First-principles data

Within DD-PBE0 on HSE06 geometries, the N interstitial next to the N interstitial in baddeleyite-type hafnium(IV) oxide (q = +1, S = 1/2, approximately C1 symmetry) (remark: this charge is never the stable one) is found to have a net spin on all the Hf atoms of 0.05 electrons, a net spin on all the N atoms of 0.66 electrons and a net spin on all the O atoms of 0.29 electrons.
La on Hf's site in HfZrO4 (Pc) (polar orthorhombic phase, Hf and Zr in alternate (001) planes, charge +2, spin 3/2, about C1 symmetry) was studied in PBEsol on HSE06 geometries (remark: a lower, rearranged state exists; the defect's images may have set the spin's place), where its net spin on all the Hf atoms equals -0.04 electrons, its net spin on all the La atoms equals 0.05 electrons, its net spin on all the O atoms equals 3.02 electrons and its net spin on all the Zr atoms equals -0.03 electrons.